{"formula": "loss of one Si atom from adsorbed SiCHCH₂ to the surface, forming CH₂CH* and Si*, on Al-terminated CuAl₂(001) (θ phase)", "xc": "rev-vdW-DF2", "remark": "not checked against measurements", "reaction energy with each species adsorbed separately [eV]": -0.83}
{"formula": "gas-phase ion-pair formation e⁻ + BH(OMe)2 → B(OMe)2⁺ + H⁻ + e⁻", "xc": "PBE0-D3(BJ)//ωB97X-D3(BJ)", "remark": "not checked against measurements", "thermochemical threshold at 0 K [eV]": 9.89}
{"formula": "Pca2₁ Hf₀.₅Zr₀.₅O₂ with Gd on 12.5% and Ta on 12.5% of the cation sites", "case": "zero stress, single Hf₁₂Zr₁₂Gd₄Ta₄O₆₄ SQS, homogeneous polarization switching via Pbcm, O ions crossing the cation planes", "xc": "DFT-r2SCAN", "remark": "not checked against measurements", "switching barrier E_b [meV per formula unit]": 138.6, "end-point energy difference of the switching path (final minus initial) at fixed dopant arrangement [meV per formula unit]": 0.4, "spontaneous polarization P_s (half the switched charge along c) [μC cm⁻²]": 68.9}
{"formula": "Si₂N₂O (amorphous)", "case": "reaction Si-O + NH3 → Si-NH2 + H-O of one molecule with one Si-O bond, for one reaction site picked to give a low-energy product, where O joining 2 Si at 89° is displaced from Si bonded to 2 O and 2 N, breaking a 1.67 Å bond", "xc": "transition-state theory on r²SCAN+rVV10", "remark": "not checked against measurements; a learned potential made the glass; a higher saddle may lie on the way; no tunnelling or back reaction", "log10 of the attempt frequency in s⁻¹ at 25 °C, including the zero-point energy factor": 15.4, "decadic logarithm of the rate coefficient in s⁻¹ for a molecule in the site neighbouring the bond at 400 °C": -0.3, "log₁₀ of the pseudo-first-order rate constant per bond in s⁻¹, in equilibrium with gas at 1 bar and 400 °C": -13.7, "log10 of the attempt frequency in s⁻¹ at 400 °C, including the zero-point energy factor": 14.1, "decadic logarithm of the rate coefficient in s⁻¹ for a molecule in the site neighbouring the bond at 900 °C": 5.5, "log₁₀ of the pseudo-first-order rate constant per bond in s⁻¹, in equilibrium with gas at 1 bar and 900 °C": -5.8}
{"formula": "InGaZnO₄ (amorphous)", "case": "reaction In-O + H2O → In-OH + H-O of one molecule with one In-O bond, at one 2.09 Å bond picked as typical, with the attacked In bonded to 5 O, and the leaving O to 1 Ga, 1 Zn and 1 In at angles of 102° and 137° to the bond", "xc": "rev-vdW-DF2 on r²SCAN+rVV10 geometries", "remark": "the same calculation in r2SCAN+rVV10 missed its lab check on reaction energies; a learned potential made the glass; other bonds change too; the search is unsure in glasses with a metal; the attacked bond doesn't fully break; the search may have missed a lower form", "ΔE_rxn (vs. free molecule + empty glass, negative = favourable) [eV]": 1.30}
{"formula": "interstitial H in amorphous In-Ga-Zn oxide (In:Ga:Zn = 2:1:2)", "case": "161-atom sample no. 3, Fermi level at the conduction band minimum, against ½H2", "xc": "DFT-HSE06", "remark": "a learned potential made the glass; the activation energy is too high, to judge by measurements", "E_form,min + E_mig (long-range), charge +1 [eV]": 0.01}
{"formula": "CCHCHCCHC* → CHCCHCHC* + C* on I-precovered Rh(111) (3.0 I/nm²)", "case": "slab cell with a surface area of 1.01 nm²", "xc": "rev-vdW-DF2", "remark": "this method missed its lab check on clean surfaces' barriers", "activation energy from the adsorbed reactant [eV]": 1.34, "activation energy of the reverse reaction from the separately adsorbed products [eV]": 1.34, "change in transition-state energy from the clean surface, with both energies relative to the gas [eV]": 0.51}
{"formula": "gaseous ZrF3Cl", "case": "name: chlorotrifluorozirconium", "xc": "ωB97M-V without VV10//ωB97X-D3(BJ)", "remark": "not checked against measurements", "mean static electronic polarizability ⟨α⟩ [Å3]": 7.44}
{"formula": "single tantalum adatom on suspended monolayer TaS₂ (1H polytype) without defects", "xc": "r²SCAN+rVV10 on rev-vdW-DF2 geometries", "remark": "this method missed its lab check; noisy, as this method makes the sheet falsely magnetic", "−ΔE_ads at the most stable site, relative to the free atom [eV]": 6.95, "E_TS (through-sheet penetration, free atom = 0) [eV]": -4.01}
{"formula": "gas-phase dissociation C2H3F → CHF=CH + H", "case": "parent molecule: fluoroethylene", "xc": "r²SCAN-D4//ωB97X-D3(BJ)", "remark": "not checked against measurements", "bond dissociation energy (BDE) at 0 K [eV]": 4.69}
{"formula": "Ge(100)-(2×1):H with one H per dimer atom", "case": "reaction Ge-H* + SiH4 → Ge-SiH3* + H2, lateral cell area 1.28 nm², under 10 Pa of gas", "xc": "transition-state theory on HSE06-D3(BJ)//r²SCAN+rVV10", "remark": "r2SCAN+rVV10 missed its lab check on sticking probabilities; other bonds change too", "log10 of the site-normalized net reaction rate in s⁻¹ at 150 °C, with competing channels neglected": -16.3, "log10 of the site-normalized net reaction rate in s⁻¹ at 250 °C, with competing channels neglected": -12.8, "log10 of the site-normalized net reaction rate in s⁻¹ at 350 °C, with competing channels neglected": -10.3, "log10 of the site-normalized net reaction rate in s⁻¹ at 450 °C, with competing channels neglected": -8.5}
{"formula": "MFM capacitor at V = 0 (film: Pca21 Hf₀.₅Zr₀.₅O₂ (001), both electrodes: RuO₂ (100) with O termination)", "case": "8 cation planes thick, ordered alloy, rutile RuO2 strained to fit the film, abrupt single-domain model, polarization counted from cubic fluorite", "xc": "PBEsol with a finer k-mesh on r²SCAN+rVV10 geometries", "remark": "the same calculation in r2SCAN+rVV10 missed its lab check; sensitive to spin; includes any change in the interface's bonding", "Φ_n(P away from electrode) − Φ_n(P toward electrode) [eV]": 1.45}